Simulation summary

| compound | space group | case | functional | remark | defect formation energy [eV] |
|---|---|---|---|---|---|
| Te | C2 | neutral O interstitial, under -2% of biaxial strain in the (11-20) plane, 24-atom cell, from the pure elements | PBE+D3 | doubtful: it includes the strain energy of another functional's geometry | -0.11 |